Compound, Space group, Theory, Electron DOS effective mass [mₑ], Effective density of states at the conduction band edge at 300 K [cm⁻³], gap to the next-higher conduction band [eV], Hole effective mass mp* [mₑ], Hole density-of-states effective mass [mₑ], Effective density of states at the valence band edge at 300 K [cm⁻³]
NaBH4, Pnma, r2SCAN meta-GGA, 1.5, 4.6e+19, 0.00, 3.4, 4.1, 2.1e+20